{"formula": "β-Si3N4", "sg": "P63/m", "case": "Na on Si's site, charge -3, no free-carrier scattering, 1e20 defects/cm³, averaged over directions", "xc": "r2SCAN + T-matrix and Boltzmann transport", "remark": "this method missed its lab check on dopants that give free carriers; the defect's scattering is probably a little low; this method makes the pure crystal's conductivity far too high", "defect contribution to the thermal resistivity at 300 K [m K/kW]": 10}